At the vdW-DF3-opt2 level, a (100)-oriented surface of Al2AgZr2 (space group P4/mbm) (9.9 Å thick film) shows a calculated bandgap energy of 0.00 eV. According to DFT (PBEsol), YCaS2 (space group P63/mmc) has a bulk elastic modulus of 78 GPa. According to TPSS, AlInAsSb (space group R3m) has a calculated ε(lowest unoccupied) − ε(highest occupied) of 0.171 eV. According to DFT (r2SCAN), a (010)-oriented surface of CdPb3SeTe3 (space group Cm) (11.0 Å thick film) has a γ_surf of 0.35 J/m². According to r2SCAN+SOC, GaLa2Te (space group Cmcm) has a DOS within ~0.2 eV of E_F of 0.655 states/eV per atom. According to HSEsol, Ga4HgSb4Te (space group R3m) has a calculated E_g (direct) of 0.387 eV. According to hybrid DFT (HSE06), a copper substitutional on iridium (Cu_Ir) in Ir3Ru3V2 (space group P-6m2) (1 in every 9 substituted) has a DOS within ~0.4 eV of E_F of 0.680 states/eV per atom. According to hybrid DFT (HSE06), CdSr2PAs (space group Cmc21) has a volume per atom of 28.1 Å³ per atom.